compound  symmetry  case  functional  result
2H-WTe2  P63/mmc  sheet, 3 layers  vdW-DF2  ionization potential 4.92 eV
cotunnite-type barium hydride (010) surface  -  10.3 Å thick layer  optB88-vdW  calculated smallest direct gap 2.578 eV
AuCu4Al5 (010) surface  Cm, no. 8  8.2 Å thick layer  PBEsol  work function 4.78 eV
InSn  P6_3/mmc, no. 194  -  PBE  volume 30.0 Å³ per atom